Relaxed structures from a DFT study of these cases:
- an O vacancy with added 2 H near the interface of orthorhombic Hf0.5Zr0.5O2(100) on amorphous SiO2
- an O vacancy near the interface of orthorhombic Hf0.5Zr0.5O2(100) on amorphous SiO2

They can include metastable forms and reference structures, such as a clean host or a free molecule. Learned potentials proposed many of the starting structures, and made any amorphous part.

A periodic cell (H2Hf25O173Si37Zr25, charge +2), relaxed in r2SCAN:
262
Lattice="11.3069 0 0 0.0483 11.343 0 0 0 25.8547" pbc="T T T"
O 9.679 7.984 0
O 11.18 10.278 0.044
O 6.731 1.056 0.151
O 2.866 6.005 0.153
O 4.942 7.649 0.211
O 7.26 8.83 0.25
O 9.303 1.867 0.288
O 0.334 6.77 0.316
O 4.864 4.094 0.417
O 2.443 10.912 0.372
Zr 2.43 1.839 0.934
Zr 9.121 4.107 0.929
Hf 1.09 4.963 0.92
Hf 3.544 9.269 1.011
Zr 11.29 8.6 1.174
Zr 4.643 5.837 1.266
Zr 6.825 10.683 1.258
Hf 10.472 0.605 1.434
Hf 5.929 2.764 1.35
Hf 8.229 7.381 1.381
O 8.798 10.723 1.747
O 4.261 1.58 1.78
O 10.926 3.672 1.83
O 6.597 6.168 1.847
O 1.855 8.445 1.89
O 7.705 3.309 2.435
O 2.044 3.406 2.447
O 5.327 10.091 2.424
O 0.941 1.083 2.481
O 8.91 5.595 2.572
O 4.165 7.916 2.638
O 9.911 7.919 2.551
O 6.51 1.014 2.732
O 3.237 5.586 2.67
O 11.042 10.227 2.7
O 0.716 6.119 2.943
O 5.304 3.985 3.028
O 7.481 8.652 2.96
O 9.797 1.599 3.127
O 3.009 10.727 3.067
Zr 4.606 0.521 3.585
Zr 0.285 2.844 3.606
Zr 7.068 5.092 3.63
Zr 2.428 7.327 3.6
Zr 9.253 9.69 3.674
Hf 5.642 8.579 3.948
Hf 7.966 1.801 4.012
Hf 3.44 4.067 4.005
Hf 10.314 6.293 3.999
Hf 1.265 10.877 3.987
O 3.486 1.962 4.475
O 10.353 4.223 4.524
O 5.826 6.522 4.46
O 1.232 8.795 4.515
O 8.054 11.073 4.551
O 9.564 8.087 5.049
O 0.525 1.28 5.079
O 7.318 3.535 5.078
O 2.766 5.806 5.126
O 5.039 10.347 5.061
O 1.699 3.543 5.242
O 8.48 5.797 5.188
O 6.132 1.317 5.295
O 3.935 8.088 5.254
O 10.644 10.381 5.315
O 4.677 4.22 5.734
O 0.182 6.508 5.735
O 6.946 8.811 5.671
O 9.175 1.974 5.779
O 2.444 11.062 5.772
Zr 6.719 10.923 6.227
Zr 2.375 1.8 6.3
Zr 9.138 4.057 6.277
Zr 4.58 6.338 6.262
Zr 0.093 8.613 6.273
H 9.071 10.151 6.382
Hf 8.109 7.379 6.532
Hf 10.48 0.686 6.633
Hf 1.399 5.117 6.644
Hf 3.631 9.667 6.635
Hf 5.871 2.881 6.669
O 6.441 6.151 7.076
O 8.683 10.695 7.092
O 4.193 1.678 7.236
O 10.983 3.942 7.181
O 1.938 8.543 7.151
O 9.871 7.962 7.631
O 0.9 1.133 7.666
O 7.652 3.407 7.746
O 3.179 5.647 7.707
O 5.415 10.21 7.718
O 8.815 5.66 7.804
O 4.308 7.963 7.848
O 11.017 10.228 7.851
O 6.601 1.091 7.96
O 2.039 3.384 7.95
O 0.798 6.255 8.339
O 7.497 8.448 8.26
O 9.792 1.719 8.411
O 5.273 3.919 8.442
O 3.089 10.776 8.45
Zr 6.97 5.216 8.896
Zr 2.538 7.424 8.894
Zr 4.821 0.592 9.042
Zr 0.219 2.87 8.97
Zr 9.159 9.572 8.969
Hf 10.271 6.343 9.132
Hf 1.215 10.811 9.163
Hf 7.956 1.969 9.339
Hf 5.707 8.682 9.258
Hf 3.461 4.029 9.358
H 8.314 0.006 9.622
O 5.728 6.614 9.659
O 1.215 8.773 9.662
O 10.326 4.337 9.811
O 3.602 1.95 10.024
O 0.581 1.185 10.189
O 9.736 8.056 10.191
O 2.763 5.806 10.272
O 7.322 3.698 10.437
O 8.437 5.97 10.366
O 5.194 10.377 10.397
O 10.609 10.361 10.392
O 3.905 8.179 10.507
O 6.321 1.339 10.636
O 1.635 3.523 10.63
O 7.443 9.182 10.618
O 0.056 6.52 11.023
O 9.229 2.2 11.091
O 4.716 4.31 11.076
O 2.235 10.85 11.162
Zr 2.227 1.57 11.545
Zr 9.075 4.291 11.496
Zr 4.472 6.41 11.453
Zr 0.183 8.648 11.463
Hf 10.213 0.494 11.7
Hf 8.32 7.608 11.711
Hf 1.29 5.269 11.886
Zr 6.718 10.801 11.904
Hf 5.946 3.038 12.144
O 6.445 6.624 12.074
O 1.871 8.222 12.295
Hf 3.348 9.546 12.363
O 8.526 11.244 12.372
O 10.899 4.004 12.518
O 0.39 1.528 12.713
O 9.871 8.257 12.849
O 3.062 5.861 12.864
O 8.833 5.906 12.939
O 3.497 1.048 12.999
O 11.005 10.374 12.994
O 4.609 7.863 13.143
O 6.109 1.277 13.199
O 7.406 3.98 13.225
O 7.186 8.729 13.164
O 1.948 3.374 13.289
O 5.124 10.431 13.256
Si 0.345 2.946 13.474
Si 6.154 7.531 13.452
O 4.583 3.451 13.607
O 0.842 5.88 13.791
Si 4.788 0.583 13.88
Si 10.333 9.311 14.034
Si 7.85 5.332 14.119
O 2.633 9.922 14.172
Si 3.214 3.572 14.424
Si 2.314 6.175 14.355
O 6.66 6.412 14.538
O 0.286 8.694 14.812
O 11.059 2.769 14.906
O 9.163 9.601 15.109
O 2.957 4.956 15.206
O 2.561 7.509 15.2
Si 1.843 8.967 15.201
O 4.743 0.737 15.491
O 2.852 2.407 15.491
O 8.673 5.068 15.468
O 0.341 0.334 15.97
Si 11.056 1.812 16.216
Si 4.062 1.897 16.44
O 9.522 7.391 16.459
O 9.493 1.64 16.579
O 5.014 3.217 16.587
Si 9.188 8.974 16.636
Si 9.401 5.805 16.742
O 1.748 9.588 16.703
O 10.787 5.026 17.046
Si 0.52 10.546 17.155
O 0.546 2.654 17.337
O 7.471 3.108 17.332
O 7.758 9.165 17.415
O 10.418 9.742 17.375
Si 6.02 3.617 17.797
O 3.62 1.45 17.929
Si 8.683 2.204 17.859
Si 11.076 3.836 18.132
O 8.611 5.595 18.113
O 6.076 5.191 18.191
O 0.782 0.03 18.507
O 8.087 0.947 18.66
O 9.722 3.123 18.709
Si 7.065 8.936 18.901
Si 7.33 5.838 19.035
O 5.552 2.757 19.082
O 5.452 9.075 19.179
O 0.674 4.357 19.331
O 7.322 7.41 19.32
Si 4.236 1.871 19.392
O 1.287 6.926 19.686
O 7.788 9.98 19.897
Si 8.439 0.085 19.977
Si 0.304 10.97 19.985
O 0.548 9.392 20.061
O 10.06 11.271 20.129
O 4.694 0.543 20.161
O 3.284 2.679 20.439
O 7.48 5.075 20.444
Si 1.165 5.461 20.369
O 3.079 8.765 20.426
Si 1.547 8.261 20.572
Si 4.687 8.809 20.608
O 2.625 5.127 20.946
O 1.007 0.45 21.136
O 7.943 0.918 21.242
O 5.08 4.394 21.216
O 5.184 7.445 21.338
Si 3.57 3.941 21.45
O 0.166 5.543 21.647
Si 4.692 0.16 21.74
Si 6.585 4.63 21.711
O 5.088 9.937 21.707
O 1.07 7.959 22.101
O 7.207 3.27 22.297
O 3.267 0.397 22.407
Si 7.225 1.673 22.434
Si 1.697 0.651 22.562
O 5.738 1.062 22.582
Si 0.443 6.635 22.814
O 6.503 5.784 22.851
Si 5.462 7.026 22.878
O 3.386 3.702 23.052
O 1.41 2.132 23.159
O 4.085 6.686 23.647
O 10.393 6.778 23.678
O 6.169 8.229 23.733
O 1.21 10.925 23.675
O 8.102 1.393 23.778
O 1.596 6.201 23.854
Si 2.522 2.854 24.125
Si 2.814 6.93 24.643
O 3.323 1.739 24.971
O 2.641 8.46 25.16
Si 5.885 8.675 25.234
Si 7.931 1.89 25.273
Si 10.187 6.439 25.256
Si 1.134 11.102 25.257
O 1.875 3.578 25.488
O 10.687 4.785 25.515
O 7.438 3.393 25.649
O 5.208 10.097 25.636
O 0.597 1.227 25.8
O 8.641 5.888 25.807

A periodic cell (H2Hf25O173Si37Zr25, charge +1, net moment 1 μB), relaxed in r2SCAN:
262
Lattice="11.3069 0 0 0.0483 11.343 0 0 0 25.8547" pbc="T T T"
O 9.671 7.986 0.001
O 11.177 10.269 0.036
O 6.717 1.06 0.157
O 2.862 6.003 0.155
O 4.932 7.644 0.217
O 7.249 8.833 0.248
O 9.292 1.873 0.287
O 0.327 6.772 0.316
O 4.86 4.103 0.403
O 2.436 10.914 0.378
Zr 2.413 1.834 0.946
Zr 9.103 4.112 0.937
Hf 1.08 4.963 0.933
Hf 3.541 9.281 1.038
Zr 11.276 8.599 1.185
Zr 4.629 5.834 1.286
Zr 6.817 10.685 1.269
Hf 10.453 0.602 1.433
Hf 5.902 2.768 1.355
Hf 8.216 7.391 1.39
O 8.783 10.73 1.744
O 4.243 1.585 1.784
O 10.907 3.677 1.824
O 6.583 6.186 1.85
O 1.845 8.446 1.88
O 7.678 3.313 2.428
O 2.019 3.402 2.438
O 5.303 10.087 2.41
O 0.922 1.08 2.466
O 8.888 5.6 2.577
O 4.149 7.914 2.648
O 9.894 7.919 2.556
O 6.484 1.01 2.744
O 3.195 5.586 2.66
O 11.019 10.227 2.694
O 0.691 6.121 2.935
O 5.276 4.019 3.006
O 7.467 8.671 2.963
O 9.773 1.607 3.116
O 2.993 10.724 3.058
Zr 4.588 0.506 3.617
Zr 0.25 2.837 3.614
Zr 7.052 5.107 3.636
Zr 2.402 7.338 3.613
Zr 9.251 9.687 3.717
Hf 7.94 1.805 4.018
Hf 3.411 4.075 4.003
Hf 10.298 6.294 4.008
Hf 5.63 8.592 3.955
Hf 1.235 10.874 3.99
O 3.476 1.979 4.468
O 10.314 4.222 4.514
O 5.811 6.53 4.461
O 1.212 8.79 4.508
O 8.081 11.092 4.554
O 0.488 1.274 5.054
O 7.282 3.545 5.058
O 2.744 5.813 5.12
O 9.558 8.083 5.052
O 5.043 10.334 5.05
O 1.66 3.554 5.225
O 8.458 5.814 5.21
O 6.153 1.289 5.322
O 3.922 8.083 5.25
O 10.673 10.38 5.297
O 4.657 4.243 5.715
O 0.166 6.507 5.724
O 6.951 8.812 5.678
O 2.438 11.075 5.742
O 9.142 1.992 5.789
Zr 2.295 1.797 6.276
Zr 9.096 4.069 6.281
Zr 4.573 6.342 6.258
Zr 11.337 8.637 6.305
Zr 6.841 10.886 6.28
Hf 5.84 2.873 6.641
Hf 1.369 5.141 6.633
Hf 8.121 7.41 6.576
Hf 3.618 9.674 6.606
Hf 10.337 0.596 6.654
O 6.425 6.178 7.091
O 1.917 8.528 7.121
O 4.124 1.714 7.202
O 10.944 3.97 7.171
O 8.622 10.852 7.271
O 0.803 1.145 7.641
O 9.876 7.908 7.634
O 7.606 3.425 7.712
O 3.155 5.655 7.698
O 5.376 10.24 7.698
O 8.773 5.653 7.848
O 4.292 7.982 7.844
O 6.504 1.183 7.949
O 2.013 3.394 7.914
O 10.988 10.219 7.87
O 7.469 8.467 8.3
O 5.245 3.946 8.432
O 0.765 6.238 8.353
O 3.019 10.8 8.398
O 9.736 1.748 8.49
Zr 0.209 2.905 8.907
Zr 6.929 5.221 8.893
Zr 2.512 7.434 8.861
Zr 4.729 0.615 8.966
Zr 8.982 9.768 9.049
Hf 10.218 6.411 9.141
Hf 1.155 10.844 9.153
Hf 7.885 1.924 9.29
Hf 3.428 4.05 9.332
Hf 5.675 8.739 9.258
O 1.212 8.779 9.634
O 5.717 6.645 9.669
O 10.278 4.301 9.867
O 3.505 1.967 9.974
O 0.495 1.23 10.187
O 9.665 8.114 10.215
O 2.74 5.827 10.266
O 8.403 6.018 10.405
O 10.653 10.341 10.434
O 5.012 10.436 10.41
O 7.374 3.681 10.455
O 3.892 8.202 10.496
O 6.168 1.498 10.573
O 1.6 3.55 10.616
O 7.286 9.139 10.759
H 10.166 2.51 10.983
O 4.693 4.329 11.036
O 11.332 6.517 11.017
O 2.19 10.873 11.138
O 9.283 2.233 11.282
Zr 4.468 6.439 11.432
Zr 0.208 8.608 11.428
Zr 2.185 1.57 11.52
Zr 6.742 11.043 11.529
Zr 9.012 4.441 11.561
Hf 10.127 0.324 11.784
Hf 8.288 7.644 11.788
Hf 1.286 5.272 11.866
Hf 5.91 3.103 12.126
O 6.432 6.522 12.112
O 1.908 8.243 12.26
Hf 3.428 9.583 12.257
O 10.868 4.032 12.539
O 0.305 1.525 12.675
O 8.478 11.167 12.829
O 3.529 1.036 12.927
O 3.069 5.826 12.851
O 9.939 8.21 12.877
O 8.799 5.931 13.031
O 6.136 1.325 13.104
O 4.635 7.846 13.123
O 11.027 10.344 13.054
O 5.213 10.429 13.118
O 7.446 3.946 13.231
O 1.912 3.338 13.279
O 7.302 8.48 13.413
Si 0.301 2.932 13.457
Si 6.139 7.403 13.512
O 4.559 3.472 13.591
Si 4.848 0.548 13.768
O 0.85 5.911 13.775
H 8.393 10.903 13.761
Si 10.426 9.217 14.068
O 2.719 9.913 14.118
Si 7.807 5.281 14.175
Si 2.331 6.166 14.333
Si 3.185 3.552 14.403
O 6.519 6.217 14.594
O 0.385 8.653 14.848
O 11.058 2.736 14.911
O 9.258 9.594 15.134
O 2.909 4.922 15.201
O 2.65 7.489 15.176
Si 1.961 8.962 15.162
O 4.81 0.731 15.391
O 2.876 2.369 15.467
O 8.666 5.044 15.509
O 0.387 0.308 15.972
Si 11.082 1.777 16.218
Si 4.124 1.863 16.366
O 5.06 3.197 16.537
O 9.558 7.368 16.465
O 9.521 1.573 16.594
Si 9.263 8.954 16.664
O 1.864 9.595 16.668
Si 9.425 5.782 16.756
O 10.808 4.992 17.043
Si 0.619 10.514 17.144
O 0.561 2.622 17.344
O 7.505 3.089 17.298
O 7.837 9.17 17.445
O 10.523 9.691 17.381
Si 6.051 3.604 17.754
O 3.695 1.41 17.864
Si 8.694 2.171 17.851
Si 11.088 3.805 18.134
O 8.661 5.587 18.146
O 6.121 5.178 18.155
O 0.931 11.328 18.505
O 8.054 0.943 18.666
O 9.732 3.089 18.703
Si 7.098 8.93 18.912
O 5.577 2.757 19.044
Si 7.353 5.824 19.032
O 5.48 9.063 19.175
Si 4.267 1.856 19.34
O 0.665 4.332 19.344
O 7.343 7.398 19.314
O 1.282 6.903 19.686
O 7.803 9.975 19.922
Si 8.458 0.082 19.971
Si 0.333 10.953 19.965
O 10.086 11.273 20.021
O 4.719 0.535 20.126
O 0.549 9.372 20.072
O 3.302 2.665 20.378
O 7.479 5.066 20.443
Si 1.164 5.44 20.376
O 3.087 8.736 20.397
Si 1.553 8.238 20.57
Si 4.694 8.793 20.596
O 2.629 5.099 20.931
O 0.986 0.435 21.143
O 5.084 4.366 21.201
O 8.019 0.911 21.26
O 5.193 7.437 21.337
Si 3.573 3.907 21.426
Si 4.695 0.159 21.708
Si 6.582 4.616 21.709
O 0.173 5.529 21.658
O 5.072 9.932 21.689
O 1.083 7.94 22.099
O 7.218 3.258 22.283
O 3.268 0.418 22.363
Si 7.249 1.66 22.43
O 5.76 1.046 22.537
Si 1.697 0.648 22.562
O 6.492 5.769 22.846
Si 0.447 6.624 22.826
Si 5.457 7.018 22.884
O 3.384 3.663 23.025
O 1.398 2.128 23.15
O 4.076 6.676 23.641
O 10.394 6.779 23.679
O 6.16 8.22 23.738
O 1.234 10.916 23.675
O 8.092 1.384 23.789
O 1.601 6.194 23.859
Si 2.512 2.846 24.125
Si 2.815 6.934 24.655
O 3.308 1.728 24.965
O 2.644 8.465 25.156
Si 5.87 8.672 25.243
Si 7.917 1.894 25.284
Si 10.18 6.441 25.264
Si 1.131 11.097 25.261
O 1.867 3.58 25.48
O 10.675 4.79 25.514
O 7.425 3.398 25.64
O 5.195 10.097 25.631
O 0.583 1.222 25.787
O 8.63 5.894 25.811

A periodic cell (H2Hf25O173Si37Zr25, charge +1, net moment 1 μB), relaxed in r2SCAN:
262
Lattice="11.3069 0 0 0.0483 11.343 0 0 0 25.8547" pbc="T T T"
O 11.173 10.264 0.017
O 2.864 5.996 0.143
O 6.724 1.049 0.152
O 4.934 7.639 0.203
O 7.253 8.823 0.242
O 9.297 1.862 0.274
O 0.33 6.761 0.306
O 4.859 4.088 0.402
O 2.434 10.905 0.362
Zr 2.421 1.824 0.938
Zr 9.111 4.099 0.927
Hf 1.084 4.957 0.931
Hf 3.543 9.278 1.031
Zr 11.286 8.594 1.164
Zr 4.636 5.828 1.267
Zr 6.828 10.675 1.26
Hf 10.46 0.594 1.423
Hf 5.907 2.754 1.35
Hf 8.225 7.377 1.379
O 8.793 10.718 1.731
O 4.248 1.566 1.773
O 10.916 3.66 1.816
O 6.592 6.165 1.835
O 1.852 8.429 1.871
O 7.69 3.296 2.421
O 2.031 3.388 2.438
O 5.319 10.069 2.401
O 0.934 1.067 2.457
O 9.912 7.904 2.54
O 3.213 5.571 2.649
O 8.902 5.585 2.561
O 4.161 7.901 2.633
O 6.482 1.003 2.742
O 11.036 10.214 2.67
O 0.708 6.099 2.923
O 5.29 3.992 3.007
O 7.482 8.646 2.954
O 3.006 10.703 3.035
O 9.784 1.591 3.109
Zr 4.596 0.481 3.608
Zr 0.265 2.824 3.604
Zr 7.063 5.085 3.621
Zr 2.42 7.324 3.597
Zr 9.266 9.677 3.699
Hf 5.646 8.575 3.942
Hf 7.948 1.783 4.013
Hf 3.426 4.057 3.992
Hf 10.315 6.281 3.991
Hf 1.246 10.863 3.974
O 5.82 6.509 4.445
O 3.496 1.96 4.462
O 10.337 4.21 4.505
O 1.236 8.779 4.496
O 8.076 11.068 4.517
O 0.512 1.263 5.047
O 9.579 8.068 5.036
O 5.059 10.316 5.034
O 7.293 3.528 5.055
O 2.764 5.798 5.109
O 1.68 3.541 5.219
O 8.478 5.784 5.18
O 3.934 8.069 5.232
O 10.696 10.373 5.254
O 6.187 1.267 5.351
O 4.66 4.213 5.717
O 0.183 6.496 5.712
O 6.958 8.783 5.668
O 2.456 11.061 5.731
O 9.165 1.98 5.766
Zr 4.585 6.328 6.245
Zr 2.32 1.785 6.268
Zr 9.118 4.044 6.262
Zr 0.053 8.633 6.28
Zr 6.865 10.852 6.286
Hf 8.137 7.367 6.536
Hf 10.368 0.586 6.628
Hf 5.842 2.856 6.642
Hf 1.393 5.134 6.621
Hf 3.635 9.654 6.587
O 6.439 6.108 7.047
O 1.938 8.504 7.11
O 4.144 1.69 7.201
O 10.976 3.967 7.154
O 8.684 10.816 7.165
O 0.828 1.146 7.641
O 9.881 7.916 7.624
O 7.617 3.402 7.713
O 3.175 5.644 7.695
O 5.381 10.215 7.678
O 8.806 5.624 7.813
O 4.313 7.961 7.822
O 11.056 10.209 7.806
O 2.048 3.384 7.911
O 6.514 1.146 8.017
O 0.785 6.227 8.346
O 7.464 8.3 8.271
O 5.264 3.922 8.441
O 3.039 10.786 8.407
O 9.752 1.779 8.454
Zr 0.234 2.9 8.878
Zr 6.94 5.233 8.871
Zr 2.538 7.434 8.852
Zr 8.986 9.672 8.938
Zr 4.726 0.589 8.982
Hf 10.238 6.381 9.118
Hf 1.159 10.831 9.144
Hf 5.716 8.729 9.23
Hf 7.895 1.978 9.277
Hf 3.453 4.054 9.332
O 1.236 8.775 9.639
O 5.699 6.612 9.655
H 8.301 0.084 9.823
O 10.278 4.281 9.853
O 3.57 1.97 9.996
O 0.517 1.229 10.188
O 9.694 8.076 10.196
O 2.757 5.827 10.264
O 7.362 3.698 10.45
O 8.406 6.012 10.38
O 10.669 10.329 10.406
O 5.138 10.438 10.375
O 3.908 8.21 10.489
O 1.625 3.547 10.606
O 6.311 1.407 10.699
O 7.344 9.179 10.678
H 10.096 2.528 10.805
O 11.332 6.495 11.008
O 4.706 4.316 11.064
O 2.231 10.891 11.142
O 9.275 2.204 11.205
Zr 4.476 6.438 11.426
Zr 0.168 8.597 11.406
Zr 2.204 1.594 11.518
Zr 9.013 4.448 11.55
Hf 8.291 7.678 11.72
Hf 10.237 0.353 11.77
Zr 6.689 10.931 11.816
Hf 1.3 5.273 11.863
Hf 5.923 3.069 12.143
O 6.441 6.604 12.087
O 1.873 8.219 12.259
Hf 3.353 9.545 12.284
O 8.519 11.235 12.409
O 10.867 4.027 12.519
O 0.366 1.541 12.707
O 9.891 8.259 12.85
O 3.072 5.855 12.852
O 3.493 1.114 12.98
O 8.806 5.966 12.997
O 4.611 7.879 13.117
O 11.048 10.354 13.054
O 6.104 1.319 13.228
O 7.423 4.001 13.218
O 5.118 10.471 13.175
O 1.919 3.394 13.28
O 7.218 8.669 13.264
Si 0.316 2.96 13.463
Si 6.142 7.509 13.466
O 4.574 3.491 13.617
O 0.844 5.911 13.767
Si 4.77 0.599 13.852
Si 10.367 9.262 14.056
O 2.649 9.927 14.121
Si 7.812 5.345 14.15
Si 2.32 6.189 14.33
Si 3.192 3.588 14.411
O 6.582 6.363 14.563
O 0.321 8.658 14.836
O 11.047 2.769 14.906
O 9.203 9.581 15.13
O 2.924 4.964 15.204
O 2.606 7.517 15.175
Si 1.887 8.974 15.167
O 4.712 0.727 15.47
O 2.839 2.422 15.482
O 8.646 5.074 15.492
O 0.347 0.329 15.964
Si 11.053 1.803 16.207
Si 4.053 1.899 16.416
O 9.537 7.378 16.488
O 9.492 1.618 16.58
O 5.019 3.21 16.572
Si 9.223 8.966 16.654
O 1.8 9.607 16.67
Si 9.399 5.794 16.757
O 10.781 5.001 17.044
Si 0.562 10.538 17.142
O 0.539 2.635 17.339
O 7.473 3.103 17.322
O 7.795 9.169 17.436
O 10.466 9.723 17.383
Si 6.02 3.612 17.783
O 3.614 1.456 17.91
Si 8.675 2.188 17.853
Si 11.069 3.816 18.133
O 8.624 5.581 18.137
O 6.084 5.187 18.181
O 0.833 0.011 18.5
O 8.057 0.943 18.657
O 9.715 3.101 18.71
Si 7.077 8.932 18.908
Si 7.331 5.83 19.04
O 5.548 2.758 19.069
O 5.46 9.065 19.172
O 0.663 4.342 19.333
O 7.329 7.403 19.321
Si 4.231 1.87 19.374
O 1.27 6.914 19.678
O 7.784 9.979 19.914
Si 8.44 0.084 19.969
Si 0.314 10.966 19.968
O 4.691 0.538 20.135
O 0.547 9.388 20.066
O 10.065 11.272 20.059
O 3.28 2.675 20.424
O 7.47 5.069 20.449
Si 1.157 5.451 20.366
O 3.077 8.739 20.404
Si 1.541 8.247 20.567
Si 4.684 8.794 20.597
O 2.622 5.119 20.932
O 0.983 0.455 21.131
O 7.979 0.919 21.246
O 5.073 4.383 21.212
O 5.189 7.438 21.332
Si 3.561 3.931 21.446
O 0.164 5.532 21.646
Si 4.683 0.157 21.716
Si 6.575 4.622 21.716
O 5.071 9.932 21.689
O 1.065 7.946 22.093
O 7.201 3.26 22.29
O 3.257 0.405 22.373
Si 7.229 1.663 22.429
O 5.742 1.048 22.548
Si 1.688 0.655 22.555
Si 0.44 6.624 22.816
O 6.492 5.776 22.851
Si 5.455 7.023 22.879
O 3.375 3.693 23.044
O 1.4 2.135 23.146
O 4.073 6.683 23.633
O 10.388 6.767 23.671
O 6.16 8.227 23.728
O 1.215 10.921 23.661
O 8.088 1.379 23.778
O 1.597 6.196 23.846
Si 2.511 2.848 24.127
Si 2.81 6.932 24.645
O 3.311 1.724 24.956
O 2.638 8.461 25.151
Si 5.874 8.67 25.235
Si 1.128 11.093 25.247
Si 7.919 1.885 25.275
Si 10.182 6.428 25.255
O 1.869 3.571 25.486
O 10.681 4.778 25.508
O 7.427 3.388 25.635
O 5.199 10.093 25.627
O 0.587 1.218 25.78
O 8.635 5.88 25.799
O 9.674 7.975 25.844
